At the r²SCAN level, hexagonal Mg7Cd (P-6m2) shows a theoretical density of 2.67 g/cm^3, an energy above the convex hull of competing phases of 10 meV atom⁻¹, an E_coh per atom of 1.66 eV per atom and a DOS at EF of 0.32 per eV per atom.
At the r2SCAN+D4 level, alpha-ZrMo2O8 shows a theoretical density of 3.93 g/cm^3 and an energy above the convex hull of competing phases of 12 meV atom⁻¹. In the lab, ZrMo2O8 (monoclinic, C2/c) shows a density of 4.771 g/cm³ (powder, X-ray density, X-ray diffraction).
According to r²SCAN, Ru16AlSi15 (Fm-3m) has a theoretical density of 8.65 g/cm^3, an energy above the convex hull of competing phases of 3 meV atom⁻¹, an E_coh per atom of 6.12 eV per atom and a DOS at EF of 0.13 per eV per atom.
According to r2SCAN+U, tetragonal GdBiV2O8 (I-4m2) has a theoretical density of 5.87 g/cm^3 and an energy above the convex hull of competing phases of 3 meV atom⁻¹.
At the r2SCAN+U level, monoclinic MnTaO4 (P2/c) shows a theoretical density of 7.60 g/cm^3 and an energy above the convex hull of competing phases of 5 meV atom⁻¹.
At the r²SCAN level, tetragonal ZrFe2Si2 (I4/mmm) (no spin) shows a theoretical density of 6.34 g/cm^3, an E_coh per atom of 5.35 eV per atom and a DOS at EF of 0.517 per eV per atom.
According to HSE, triclinic Na7Sr8Mn8PdH48 (P1) has a theoretical density of 2.94 g/cm^3 and an energy above the convex hull of competing phases of 36 meV atom⁻¹.
According to r2SCAN+rVV10, TiMoC2 (R-3m) has a theoretical density of 6.88 g/cm^3, an energy above the convex hull of competing phases of 109 meV atom⁻¹, an E_coh per atom of 7.13 eV per atom and a DOS at EF of 0.31 per eV per atom.
At the r2SCAN+rVV10 level, monoclinic Ba2Ag(PO4)2 (C2/m) shows a theoretical density of 4.45 g/cm^3, an energy above the convex hull of competing phases of 10 meV atom⁻¹ and an E_coh per atom of 5.51 eV per atom.
According to r2SCAN+rVV10, perovskite DyGaO3 has a theoretical density of 8.54 g/cm^3 and an energy above the convex hull of competing phases of 11 meV atom⁻¹.
At the r²SCAN level, rhombohedral Sr3Lu4O9 (R3) shows a theoretical density of 7.50 g/cm^3, an energy above the convex hull of competing phases of 53 meV atom⁻¹ and an E_coh per atom of 6.52 eV per atom.
According to r2SCAN+U, GaVO3 (P63/mmc) has a theoretical density of 5.40 g/cm^3 and an energy above the convex hull of competing phases of 63 meV atom⁻¹.
According to r²SCAN, hexagonal Sc2RuAl3 (P6_3/mmc) has a theoretical density of 4.38 g/cm^3, an energy above the convex hull of competing phases of -57 meV atom⁻¹, an E_coh per atom of 4.89 eV per atom and a DOS at EF of 0.64 per eV per atom.
According to r²SCAN, monoclinic La2GaN3 (C2/c) has a theoretical density of 6.92 g/cm^3, an energy above the convex hull of competing phases of -26 meV atom⁻¹ and an E_coh per atom of 5.44 eV per atom. As measured, La2GaN3 (phase not stated) has a density of 6.97 g/cm³ (167 K, calculated from X-ray cell).
According to r2SCAN+U, rhombohedral MgSn(BO3)2 (R-3) has a theoretical density of 4.51 g/cm^3 and an energy above the convex hull of competing phases of -22 meV atom⁻¹.
According to r2SCAN+rVV10, monoclinic Mg2Si2AsP3 (C2) has a theoretical density of 2.66 g/cm^3, an energy above the convex hull of competing phases of 2 meV atom⁻¹ and an E_coh per atom of 3.86 eV per atom.
At the r²SCAN level, tetragonal LaMn2Si2 (I4/mmm) shows a theoretical density of 5.48 g/cm^3, an energy above the convex hull of competing phases of -79 meV atom⁻¹, an E_coh per atom of 4.58 eV per atom and a DOS at EF of 0.58 per eV per atom.
According to r2SCAN+rVV10, monoclinic Rb3GdBr6 (C2) has a theoretical density of 3.44 g/cm^3, an energy above the convex hull of competing phases of 70 meV atom⁻¹ and an E_coh per atom of 3.59 eV per atom.
According to r²SCAN, tetragonal Ca6MnO7(OH) (I4mm) has a theoretical density of 3.36 g/cm^3 and an E_coh per atom of 5.40 eV per atom.
According to r²SCAN, tetragonal Ca24AuHf3O32 (P4/mmm) has a theoretical density of 4.24 g/cm^3, an energy above the convex hull of competing phases of 23 meV atom⁻¹ and an E_coh per atom of 5.89 eV per atom.
According to r2SCAN+rVV10, monoclinic Ni5Ir (C2/m) has a theoretical density of 12.03 g/cm^3, an energy above the convex hull of competing phases of 18 meV atom⁻¹, an E_coh per atom of 5.35 eV per atom and a DOS at EF of 1.10 per eV per atom.
According to r2SCAN+rVV10, rhombohedral PbGeS2 (R3m) has a theoretical density of 6.22 g/cm^3, an energy above the convex hull of competing phases of 120 meV atom⁻¹ and an E_coh per atom of 3.72 eV per atom.
According to r²SCAN, tetragonal UFeGa5 (P4/mmm) has a theoretical density of 8.65 g/cm^3, an energy above the convex hull of competing phases of -16 meV atom⁻¹, an E_coh per atom of 3.79 eV per atom and a DOS at EF of 0.46 per eV per atom.
At the GGA-PBEsol level, cubic Zr6Cu7Zn16 (Fm-3m) shows a theoretical density of 7.99 g/cm^3, an energy above the convex hull of competing phases of -13 meV atom⁻¹ and a DOS at EF of 0.44 per eV per atom.